Calculated properties

crystal	system	method	remark	mean electronic dielectric constant
monoclinic P21/c ZrO2 with 3.12% anion-site C doping and 3.12% of O sites vacant for charge compensation	stress-free, Zr32C2O60 cell	DFT-HSE06	not checked against measurements	4.73
monoclinic (P21/c) ZrO2 with Ge on 6.25% of the cation sites and Ti on 6.25% of the cation sites	stress-free, one quasi-random Zr28Ge2Ti2O64 cell	DFT (LDA)	not checked against measurements	5.40
Ga-doped monoclinic Hf0.25Zr0.75O2 (P21/c) with Ga on 6.25% of cation sites and charge-compensating vacancies on 1.56% of O sites	stress-free, one quasi-random Zr23Hf7Ga2O63 cell	DFT-PBEsol	not checked against measurements	5.15
Hf0.5Zr0.5O2 in the monoclinic P21/c phase, La substituting on 6.25% of cation sites and H on 3.12% of anion sites	stress-free, one quasi-random Hf15Zr15La2O62H2 cell	r²SCAN+rVV10	not checked against measurements	4.75
Sr- and Mo-codoped o-HfO2 (Pca2₁), Sr at 6.25% and Mo at 6.25% of the cation sublattice	stress-free, one quasi-random Hf28Sr2Mo2O64 cell	DFT-HSE06	not checked against measurements	4.49
3.12 cat.% Ca-doped tetragonal Hf0.5Zr0.5O2 (P42/nmc) with 1.56% compensating plus 1.56% uncompensated vacancies on the O sites	stress-free, one quasi-random Zr16Hf15CaO62 cell	DFT-r2SCAN	not checked against measurements	5.04
polar orthorhombic (Pca21) ZrO2 with Ca on 6.25% of the cation sites and Nb on 12.5% of the cation sites	stress-free, one quasi-random Zr26Nb4Ca2O64 cell	DFT (LDA)	not checked against measurements	5.62
polar orthorhombic (Pca21) HfO2 with Ho on 12.5% of the cation sites and compensating vacancies on 3.12% of the O sites	stress-free, one quasi-random Hf28Ho4O62 cell	DFT-HSE06	not checked against measurements	4.30
tetragonal P42/nmc Hf0.25Zr0.75O2 with Mg substituting 6.25% of the cation sites and charge-compensating vacancies on 3.12% of the O sites	stress-free, one quasi-random Zr23Hf7Mg2O62 cell	DFT-HSE06	not checked against measurements; the tetragonal cell is distorted, and is tetragonal only on average	4.51
polar orthorhombic (Pca21) HfO2 with Ca on 6.25% of the cation sites and Ta on 12.5% of the cation sites	stress-free, one quasi-random Hf26Ta4Ca2O64 cell	DFT-r2SCAN	not checked against measurements; the atoms moved further after the cell was relaxed, which leaves some stress	4.76
tetragonal (P42/nmc) Hf0.5Zr0.5O2 co-doped with 6.25 at.% Sc and 6.25 at.% P (cation basis)	stress-free, one quasi-random Hf14Zr14Sc2P2O64 cell	DFT-PBEsol	not checked against measurements; the tetragonal cell is distorted, and is tetragonal only on average; the cell is held, and may deform if free	5.15
monoclinic (P21/c) Hf0.5Zr0.5O2 with Y on 12.5% of the cation sites and Mo on 6.25% of the cation sites	stress-free, one quasi-random Hf13Zr13Y4Mo2O64 cell	DFT-HSE06	not checked against measurements	4.46
monoclinic (P21/c) HfO2 with Ag on 6.25% of the cation sites and compensating vacancies on 4.69% of the O sites	stress-free, one quasi-random Hf30Ag2O61 cell	DFT (LDA)	not checked against measurements	5.01